First-principles data

Task: estimate the B1WC result for trigonal AgAlS2 (silver aluminum disulfide) in P3m1 (+1% isotropic strain within the (10-10) plane).
Answer: computed minimum direct band gap 2.749 eV
In experiments on unstrained AgAlS2 (chalcopyrite, I-42d), the band gap is 3.13 eV.

Q: What does PBEsol give for Ca2AsI in R3m?
A: The computed minimum direct band gap is 1.759 eV.